Calculated properties

| Crystal | System | Functional | Remark | Result |
|---|---|---|---|---|
| polar Pca2₁ phase of Hf₀.₅Zr₀.₅O₂ with 12.5 cat.% Gd and 12.5 cat.% Nb | σ = 0, single SQS configuration, Hf₁₂Zr₁₂Gd₄Nb₄O₆₄ | r²SCAN+rVV10 | not checked against measurements | mean high-frequency relative permittivity 5.03 |
| Si(100)-(2×1), with one H on each dimer atom | band of the antisymmetric C-H stretch of CH3 bonded to Si (6 modes per cell) at the reacting site after the step Si-H* + SiMe3Cl → Si-SiMe3* + HCl, 1.2 nm² cell | r²SCAN+rVV10 | the product may have lower forms | harmonic freq. (intensity-weighted avg.) 3098 cm⁻¹; 0→1 transition wavenumber (Morse oscillator estimate) 2970 cm⁻¹; harmonic frequency ω of the deuterated analog (D for H) 2291 cm⁻¹ |
| a-InGaZnO₄ | Zn atom (with a share of the trapped electrons; neighbours O at 1.94, 2.03 and 2.13 Å; nearest metal Zn at 2.48 Å; 6.02 Å from the defect) at interstitial H (charge -1; as a hydroxyl; nearest metals Zn at 2.3 Å, In at 2.4 Å, Zn at 2.4 Å, Zn at 2.5 Å and Zn at 2.8 Å) | r²SCAN | a learned potential made the glass; it may ionize in a larger cell; metals trap two of the electrons, and in HSE06 such forms are almost never as stable as charge +1; includes a lasting rearrangement of the glass | ns(defect) − ns(no defect) within the same atom's sphere 0.06 |
| gaseous TeO2 | name: tellurium dioxide | binary-encounter-Bethe (BEB) theory on Hartree-Fock orbitals with an ωB97M-V threshold | not checked against measurements | kiz (Maxwellian, Te = 2 eV) 1.1e-16 m³/s; kiz (Maxwellian, Te = 3 eV) 1.1e-15 m³/s; kiz (Maxwellian, Te = 5 eV) 7.7e-15 m³/s; kiz (Maxwellian, Te = 10 eV) 4.3e-14 m³/s |
| gaseous ZrO | name: zirconium monoxide | PBE0-D3(BJ)//ωB97X-D3(BJ) | not checked against measurements | negative-ion vertical detachment energy 1.19 eV |
| Rh_6 on clean monoclinic HfO₂(1̄11) | not reacted with the substrate | r²SCAN+rVV10 | this method missed its lab check | energy of the heaped or upright form less the flat-lying form -1.11 eV |
| gaseous SnMe2(NH2)2⁻ | doublet, anion of: diamidodimethyltin | ωB97X-D3(BJ) | the ion is at best metastable | zero-point energy 3.231 eV |
| gas-phase reaction BH2(NMe2) → BH3 + MeN=CH2 | - | r²SCAN-D4//ωB97M-V | not checked against measurements; the saddle lies below the separated products | enthalpy of activation at 298 K (one step) 222.5 kJ/mol |